Calculations on NiCp(NO) adsorbed on Si-terminated NiSi2(111) with rev-vdW-DF2 (remark: this method missed its lab check) yield an adsorption energy (negative if bound) of -1.54 eV and a formation energy (against Ni(s), CH4(g), NH3(g), H2O(g) and H2(g)) of 7.65 eV.
With DFT (r2SCAN), we obtain for an ordered alloy with Sn on 1 of 8 Al sites in AlN [P63mc] (wurtzite structure, neutral Al7SnN8 cell of symmetry P3m1, in shear on (10-10) along [-12-10], other stresses relaxed) (remark: run without spin, though a magnetic state lies lower at the highest stress) a true shear stress (at 17.5% shear strain) of 15.4 GPa, a true shear stress (at 21% shear strain) of 17.1 GPa, a true shear stress (at 24.5% shear strain) of 17.9 GPa, a true shear stress (at 26.2% shear strain) of 17.9 GPa and a true shear stress (at 28% shear strain) of 16.9 GPa.